First-principles data

[DD-PBE0 on HSE06 geometries] polar orthorhombic HfO2 (space group Pca21), complex formed by the H interstitial and Mg incorporated on the Hf sublattice, charge 0, spin 1/2, about C1 symmetry, nucleus: Hf with 7 O at 2.02 to 2.24 Å, 2.24 Å from the atom with the most spin (remark: this charge is never the stable one; the electron may be partly the host's own; the isotropic part lacks core polarization): isotropic hyperfine coupling constant of ¹⁷⁷Hf = -15.6 MHz, ¹⁷⁷Hf anisotropic hyperfine parameter b (A∥ = a + 2b) = 0.32 MHz
[DD-PBE0 on HSE06 geometries] ZrHfO4 (space group Pc), complex formed by Si incorporated on the Hf sublattice and N incorporated on the O sublattice, polar orthorhombic phase, Hf and Zr in alternate (001) planes, charge +2, spin 1/2, on the O site with 2 Hf and 2 Zr at a mean 2.19 Å, about C1 symmetry, nucleus: Hf with 7 O at 2.09 to 2.24 Å, 3.5 Å from the atom with the most spin (remark: the isotropic part lacks core polarization): isotropic hyperfine coupling constant of ¹⁷⁷Hf = -4.62 MHz, ¹⁷⁷Hf anisotropic hyperfine parameter b (A∥ = a + 2b) = -0.33 MHz
[PBEsol on HSE06 geometries] HfSiO4 (space group I41/amd), La on Hf's site next to P on Si's site, charge -1, spin 1/2, about C1 symmetry, nucleus: Hf with 8 O at 2.11 to 2.27 Å, 3.68 Å from the atom with the most spin (remark: this charge is never the stable one; the isotropic part lacks core polarization): isotropic hyperfine coupling constant of ¹⁷⁷Hf = 8.18 MHz, ¹⁷⁷Hf anisotropic hyperfine parameter b (A∥ = a + 2b) = 0.71 MHz